First-principles data

hybrid DFT (HSE06) gives a Sc-for-Al substitution in α-aluminium oxide (minimum-energy configuration at every charge state) (remark: the supercell may bias an open shell's anisotropy; not checked against measurements) a formation energy shift per percent of tensile biaxial (001) strain, q = +1, at EF = EV of -188 meV/%, a strain sensitivity of the defect formation energy under [100] uniaxial tensile stress, signed minimum over orientations (q = +1, Fermi level at VBM) of -71 meV/% and a max. dE_f/dε over orientations (uniaxial stress ∥ [100], tensile ε > 0, q = +1, EF = E_VBM) of -57 meV/%.